Simulation summary

GaAl3BAs5 (space group R3m), (11-20) slab, 3.9 Å thick
functional: HSEsol
calculated energy gap: 2.2 eV

KBaSb (space group F-43m)
functional: LDA
mean high-frequency relative permittivity: 6.317
directionally averaged long-wavelength refractive index: 2.513
birefringence Δn (ne − no): 0.000

ReMoVSe5Te (space group Cm)
functional: rev-vdW-DF2
harmonic mean of the directional hole effective masses: 1.904 m0
mixing energy relative to Mo2VSe5Te and Re2VSe5Te in the Cm structure: -40.78 meV per atom

TaWSSe3 (space group P3m1), Ga_W (next to 6 Se), on 1 of 6 sublattice sites
functional: optB88-vdW
density of states within about 0.4 eV of the Fermi energy: 0.532 states/eV per atom

In2Al5P5As2 (space group R3m), V_As^{0} (site 2 of 2), 42 atoms per supercell
functional: r2SCAN
total spin magnetic moment of the cell: 1 Bohr magnetons
highest spin moment of any atom: 0.086 Bohr magnetons

RhPt4Al5 (space group P4/m), (110) slab, 19.1 Å thick
functional: PBEsol
calculated energy gap: 0.0 eV

ZrIn2Al (space group I4/mmm), (100) slab, 8.2 Å thick
functional: SCAN+rVV10
electron work function: 4.3 eV

Fe6AlGaSi4 (space group P6/mmm)
functional: optPBE-vdW
density of states within about 0.4 eV of the Fermi energy: 0.641 states/eV per atom
spin polarization near the Fermi level: -55.03 %
highest spin moment of any atom: 1.435 Bohr magnetons

SiAs, V_Si^{0} (site 3 of 3) in a sheet, 36 atoms per supercell
functional: WC
electron affinity (EA): 4.6 eV

Na3LiPtO4 (space group Cm)
functional: r2SCAN
remark: doubtful: a missing or small moment may come from starting with too little spin, or none
calculated energy gap: 0.0 eV

6H-BaRuO3 (space group P6_3/mmc), N_O (site 1 of 2), on 1 of 18 sublattice sites
functional: HSE06
density of states within about 0.4 eV of the Fermi energy: 0.265 states/eV per atom

AlB3N3P (space group Imm2)
functional: r2SCAN+D3(BJ)
density of states within about 0.4 eV of the Fermi energy: 0.162 states/eV per atom